| Compound | System | Method | q_IAO(most positive H) [e] |
|---|---|---|---|
| aqueous [WO2(C2HO4)(C2H2O4)(OH)(H2O)] | distorted octahedral, singlet, ligand bound by 2 carboxyl O, protonated at carboxyl O ×3; ligand, in any protonation state: oxalate | ωB97M-V/SMD//B3LYP-D4 with no outer waters | 0.447 |